DFT results

PBE+D4 gives InAlSb2 (space group P-4m2, tetragonal) (+1.6% uniaxial strain along [001]) a mean electron effective mass of 0.04 m_e.

DFT-PBEsol predicts that WCrO6 (space group Cmm2, orthorhombic) (+5.4% shear strain between [010] and [001]) has a mean electron effective mass of 0.92 m_e.

mBJ predicts that Na2AlInSi4O12 (space group C2, monoclinic) (+1.2% biaxial strain in the (001) plane) has a mean electron effective mass of 0.54 m_e.

rev-vdW-DF2 predicts that AlB5N6 (space group P-62m) (+1.5% uniaxial strain along [1-100]) (remark: doubtful) has a mean electron effective mass of 1.01 m_e.

rev-vdW-DF2 gives WMoTe4 (space group Pmma, orthorhombic) (remark: doubtful) a mean electron effective mass of 0.47 m_e.

DFT-PBE predicts that LaScO3 (space group R-3c, rhombohedral) (at 6 GPa) has a mean electron effective mass of 1.09 m_e.

LAK gives Ca3AsSb (space group Pmm2) (-1% biaxial strain in the (001) plane) a mean electron effective mass of 0.80 m_e.

DFT (LDA) gives Ga4Al3As7 (space group Cm, monoclinic) a mean electron effective mass of 0.07 m_e.

optB88-vdW gives InGaSe2 (space group P3m1, trigonal) (+1.5% biaxial strain in the (0001) plane, other dimensions held) a mean electron effective mass of 0.08 m_e.

DFT-PBE predicts that In4GaAl2P7 (space group R3m, rhombohedral) (at 1 GPa) has a mean electron effective mass of 0.11 m_e.

DFT-r2SCAN gives Ba2TiSnO6 (space group P4/mmm, tetragonal) (-1.6% biaxial strain in the (100) plane) (remark: doubtful) a mean electron effective mass of 0.72 m_e.

DFT-PBEsol predicts that BaPbHf2O6 (space group P4/mmm) (remark: doubtful) has a mean electron effective mass of 0.84 m_e.

DFT-PBEsol predicts that a 2D sheet of Sb2SeTe2 (-0.75% uniaxial strain along a shortest lattice vector) has a mean electron effective mass of 0.10 m_e.

PBE+D3(BJ) predicts that Hf2SnPtS8 (space group P2/m) (-1.6% uniaxial strain along [100]) has a mean electron effective mass of 0.47 m_e.

DFT-r2SCAN gives KNbO3 (space group P4mm) (-2.25% uniaxial strain along [110], other dimensions held) (remark: doubtful) a mean electron effective mass of 0.43 m_e.

DFT-PBEsol predicts that ScIn3O6 (space group Cm, monoclinic) has a mean electron effective mass of 0.25 m_e.

DFT-PBE gives Mg3CdZn2O6 (space group Cm, monoclinic) (+2% biaxial strain in the (001) plane) a mean electron effective mass of 0.25 m_e.

DFT-PBEsol predicts that Sr3HfTi2O9 (space group P4/mmm, tetragonal) (+0.5% biaxial strain in the (100) plane) has a mean electron effective mass of 0.61 m_e.

DFT-r2SCAN gives KAlZr2O6 (space group Amm2, orthorhombic) a mean electron effective mass of 0.62 m_e.

DFT-PBE gives Sr2ZrSnO6 (space group I4/m, tetragonal) a mean electron effective mass of 0.50 m_e.

DFT-PBE gives KLi2AuO2 (space group P1, triclinic) a mean electron effective mass of 1.11 m_e.

DFT (LDA) predicts that Mg2GeSiN4 (space group Pc, monoclinic) (-2% uniaxial strain along [100]) has a mean electron effective mass of 0.32 m_e.

DFT-r2SCAN predicts that BaHfTi2O7 (space group Imma, orthorhombic) (at 4 GPa) (remark: doubtful: the result may have an error that comes from the set-up or the analysis) has a mean electron effective mass of 0.95 m_e.

PBE+D3 predicts that In2GeSiO7 (space group Cm, monoclinic) (+2.4% biaxial strain in the (001) plane) has a mean electron effective mass of 0.28 m_e.

PBE+D3 gives Al8Se5S3 (space group P3m1, trigonal) a mean electron effective mass of 0.57 m_e.

revPBE gives HfOS (space group P213, cubic) a mean electron effective mass of 0.92 m_e.

AM05 predicts that K2ClBr (space group R-3m, rhombohedral) (+1% biaxial strain in the (0001) plane, other dimensions held) has a mean electron effective mass of 0.42 m_e.

DFT-PBEsol gives sinoite (Si2N2O) a mean electron effective mass of 0.46 m_e.

DFT-r2SCAN gives YScInN3 (space group C2/m) a mean electron effective mass of 0.41 m_e.

DFT-PBEsol predicts that Cd2SeTe (space group P3m1, trigonal) (+1.5% biaxial strain in the (0001) plane) (remark: doubtful: the gap is so narrow that the bands may be inverted) has a mean electron effective mass of 0.04 m_e.

DFT-PBEsol predicts that cubic PbTiO3 (space group Pm-3m, cubic) (remark: doubtful) has a mean electron effective mass of 0.64 m_e.

r²SCAN+D3(BJ) gives MgZnO2 (space group P-6m2, hexagonal) (-1.5% biaxial strain in the (10-10) plane) a mean electron effective mass of 0.28 m_e.